First-principles data

SrPd₂Au₁₀ intermetallic (Fmmm, #69); DFT (r2SCAN); nearest neighbours (Pd–Au) 2.72 Å; nearest neighbours (Au–Au) 2.76 Å; nearest neighbours (Sr–Au) 3.22 Å
CaLaGa (P63/mmc); DFT (r2SCAN); interband ε2 (0.5 eV) 29; interband ε2 (0.75 eV) 24; interband ε2 (1 eV) 23; interband ε2 (1.25 eV) 30; interband ε2 (1.5 eV) 34; interband ε2 (2 eV) 23
La₂Pd₄SnSb₃ (lanthanum palladium tin antimonide) (P4̄m2, #115); DFT (r2SCAN); energy of formation -1.0 eV per atom
MnPd₃Pt₃ intermetallic (R3̄, #148); DFT (r2SCAN); volume 15 Å³ per atom
Ni8Al (I4/mmm); DFT (r2SCAN); mean Bader basin volume (Ni) 11.4 Å³; mean Bader basin volume (Al) 4.7 Å³
Ni9SnSi2 (P4/mmm); DFT (r2SCAN); states at the Fermi level per eV per atom of its element (Ni 3d) 0.52; states at the Fermi level per eV per atom of its element (Sn 5s) 0.001; states at the Fermi level per eV per atom of its element (Sn 5p) 0.079; states at the Fermi level per eV per atom of its element (Si 3p) 0.073
Tl₂MoO₂F₄ (Ama2, #40); DFT (r2SCAN); electrons per atom (filled shells, O 2p) 4.6; band centre from the valence band top (filled shells, O 2p) -2.15 eV; electrons per atom (filled shells, F 2p) 5.6; band centre from the valence band top (filled shells, F 2p) -2.91 eV
Ni₂CoS₆ (nickel cobalt sulfide) (C2/m, #12); r2SCAN+rVV10; mean interband ε2 from 800 to 2500 nm 19
Sr₇Ir₄O₁₅ (strontium iridium oxide) (P2₁, #4); DFT (r2SCAN); shear modulus 55.8 GPa; Young's modulus 145 GPa; Poisson ratio 0.30; density 7.45 g/cm³; hydrostatic bulk modulus 119 GPa; universal anisotropy index 0.25
Tl₃Hg₂ZnF₉ (thallium mercury zinc fluoride) (P3̄m1, #164); DFT (r2SCAN); mean Bader charge (Tl) 0.90 e; mean Bader charge (Hg) 1.31 e; mean Bader charge (Zn) 1.53 e; mean Bader charge (F) -0.76 e
LaAuGa₄ intermetallic (P2₁/m, #11); DFT (r2SCAN); states at the Fermi level per eV per atom of its element (La 5d) 0.47; states at the Fermi level per eV per atom of its element (La 4f) 0.14; states at the Fermi level per eV per atom of its element (Au 5d) 0.099; states at the Fermi level per eV per atom of its element (Ga 4s) 0.095; states at the Fermi level per eV per atom of its element (Ga 4p) 0.24
La₂Rh₃ZnSi₄ (lanthanum rhodium zinc silicide) (P4̄m2, #115); DFT (r2SCAN); plasma frequency 3.99 eV; rms Fermi velocity 4.50 ×10⁵ m/s; resistivity times mean free path 14.9 ×10⁻¹⁶ Ω m²; lowest plasma frequency 2.38 eV; highest plasma frequency 4.59 eV; resistivity times mean free path along best axis 11.7 ×10⁻¹⁶ Ω m²
RbSb(CO₃)₂ (C2/c, #15); r2SCAN shifted to the HSE06 gap; refractive index at 589 nm (at 19° from c) 1.65; refractive index at 589 nm (along b) 1.71; refractive index at 589 nm (at 44° from a) 1.76
Co2GeSi (P21); DFT (r2SCAN); elastic constant (C11) 343 GPa; elastic constant (C12) 145 GPa; elastic constant (C13) 145 GPa; elastic constant (C22) 344 GPa; elastic constant (C23) 143 GPa; elastic constant (C33) 329 GPa
Tl₃CmBr₆ (P2₁/c, #14); r2SCAN+rVV10; electrons per atom (filled shells, Br 4p) 5.3; band centre from the valence band top (filled shells, Br 4p) -1.74 eV
CoRuIr (Imm2); DFT (r2SCAN); states at the Fermi level 1.02 per eV per atom
MgTi4InN2 (P-6m2); DFT (r2SCAN); nearest neighbours (Ti–N) 2.08 Å; nearest neighbours (Ti–In) 2.98 Å; nearest neighbours (Mg–Mg) 3.07 Å
Pt3AlSi5 (C2/c); DFT (r2SCAN); mean Bader charge (Pt) -2.26 e; mean Bader charge (Al) 2.18 e; mean Bader charge (Si) 0.92 e
ScZrTi (P-3m1); DFT (r2SCAN); width of hyperbolic range 0.00 eV; mean interband ε2 from 800 to 2500 nm 42
BaCe₂NpN₅ (barium cerium neptunium nitride) (Immm, #71); DFT (r2SCAN); electron density of states mass 22 m_e; effective density of conduction states at 300 K 2.6e+21 per cm³; distance to the next conduction band of its spin 0.00 eV; hole density of states mass 24 m_e; effective density of valence states at 300 K 3e+21 per cm³; distance to the next valence band of its spin 0.95 eV
CsAlF₄ (cesium tetrafluoroaluminate) (P6̄2m, #189); DFT (r2SCAN); electrons per atom (filled shells, Cs 5p) 5.9; band centre from the valence band top (filled shells, Cs 5p) -4.10 eV; electrons per atom (filled shells, Al 3p) 0.5; band centre from the valence band top (filled shells, Al 3p) -3.53 eV; electrons per atom (filled shells, F 2p) 5.7; band centre from the valence band top (filled shells, F 2p) -1.61 eV
VCoRuSi (vanadium cobalt ruthenium silicide) (F4̄3m, #216); DFT (r2SCAN); nearest neighbours (Co–Si) 2.51 Å; nearest neighbours (V–Co) 2.51 Å; nearest neighbours (V–Ru) 2.51 Å
La2HfO5 (Pnma); r2SCAN shifted to the HSE06 gap; refractive index at 589 nm (along a) 2.02; refractive index at 589 nm (along b) 2.03; refractive index at 589 nm (along c) 2.02
Au₅Al₂Bi intermetallic (Immm, #71); DFT (r2SCAN) (remark: elastically unstable); elastic constant (C11) 113 GPa; elastic constant (C12) 91.0 GPa; elastic constant (C13) 85.8 GPa; elastic constant (C22) 171 GPa; elastic constant (C23) 95.4 GPa; elastic constant (C33) 117 GPa